{"compound": "Tb2 Te3", "space_group": "Fddd, #70", "method": "r2SCAN+rVV10", "conduction-band effective mass along a [m_0]": 0.31, "electron effective mass along the c axis [m_0]": 0.32, "electron effective mass along b [m_0]": 0.33}
{"compound": "B1 Cs1 Np1 S4", "space_group": "P2_1/m, #11", "method": "r2SCAN meta-GGA", "conduction-band effective mass along a [m_0]": 4.9, "electron effective mass along b [m_0]": 6.6}
{"compound": "Ga1 N1 O1 Zn1", "space_group": "Pca2_1, #29", "method": "r2SCAN meta-GGA", "electron effective mass along the c axis [m_0]": 0.19, "conduction-band effective mass along a [m_0]": 0.20, "electron effective mass along b [m_0]": 0.21}
{"compound": "Nd2 O7 Ti2", "space_group": "P2_1, #4", "method": "r2SCAN meta-GGA", "conduction-band effective mass along a [m_0]": 1.3, "electron effective mass along b [m_0]": 2.2}